First-principles data

[rev-vdW-DF2] Sc2GaC in P63/mmc: formation energy = -0.60 eV atom⁻¹
[HSE06] BePb4SSe4 in R3m: formation energy = -0.44 eV atom⁻¹
[RPA@r2SCAN] AuAsS2 in Pm: formation energy = -0.07 eV atom⁻¹
[PBEsol] RhNi3 in I4/mmm: formation energy = 0.03 eV atom⁻¹
[PET-OMat-S (machine-learned potential)] Cs2N3Br in P4/mbm: formation energy = -0.80 eV atom⁻¹
[r2SCAN+D3(BJ)] Ca3In2O6 in I4/mmm: formation energy = -2.43 eV atom⁻¹
[PET-OMat-S (machine-learned potential)] TaWIr6 in P-6m2: formation energy = -0.54 eV atom⁻¹
[PET-MAD-S 1.6 (machine-learned potential)] CaMg5Sb4 in P-3m1: formation energy = -0.69 eV atom⁻¹
[LDA] Ta2WSnSe8 in P3m1: formation energy = -0.53 eV atom⁻¹
[rVV10] ordered In2Se0.5S2.5 in Cm: formation energy = -0.62 eV atom⁻¹
[r2SCAN+rVV10] Sr2BiSbO6 in R-3 (remark: doubtful: it includes the strain energy of another functional's geometry): formation energy = -2.34 eV atom⁻¹
[r2SCAN] Be2Pb2PAs3 in C2: formation energy = -0.11 eV atom⁻¹
[PET-MAD-S 1.6+D3(BJ) (machine-learned potential)] La2SSe2 in Immm: formation energy = -2.33 eV atom⁻¹
[r2SCAN] HfSn2C3 in P3m1: formation energy = 0.32 eV atom⁻¹
[PBEsol] La2AgAu in R-3m: formation energy = -0.32 eV atom⁻¹
[TM] CsKPdGe2 in P-6m2: formation energy = 0.04 eV atom⁻¹